r2SCAN run on 4H-carborundum, Mg substituting for Si, 4H polytype, charge -2, on the Si site with 4 C at 1.88 to 1.89 Å, atom: C with 3 Si at 1.81 Å and 1 Mg at 2.08 Å, 2.1 Å from the defect finished: C Bader charge q (ground state) = -2.76 e, defect-induced change in the Bader charge on carbon = -0.03 e
r²SCAN on r²SCAN+rVV10 geometries run on α-cristobalite SiO2(101) with 4.9 single silanols per nm², C atom (in a molecule with no bond to the surface; bonded to 2 H, C and S) of intact adsorbed HexSH, coverage 0.61 per nm² finished: ground-state QTAIM charge of C = -0.10 e, Bader charge of C with the core hole (hole charge included) = -1.04 e, gain in QTAIM electron population of the adsorbate due to the core hole (exaggerates the charge transfer) = 0.06
r²SCAN on r²SCAN+rVV10 geometries run on clean Mo(110) surface, C atom (bonded to 2 H and C, and to 3 Mo of the surface) of intact adsorbed (2,4-dimethylpentadienyl)(ethylcyclopentadienyl)ruthenium, at a coverage of 0.89/nm² (remark: partly dissociated, with a bond stretched by over 18%) finished: ground-state QTAIM charge of C = -0.49 e, Bader charge of C with the core hole (hole charge included) = -1.22 e, gain in QTAIM electron population of the adsorbate due to the core hole (exaggerates the charge transfer) = 0.75
r²SCAN on r²SCAN+rVV10 geometries run on Ru(0001), with a quarter layer of O in hcp hollows (2×2), C atom (in CH3Al; bonded to 3 H and Al) of reacted AlHMe2 (split into CH4Al (on O and Ru) and CH3 (on Ru)), coverage 0.99 per nm² (remark: other products may be lower) finished: ground-state QTAIM charge of C = -0.71 e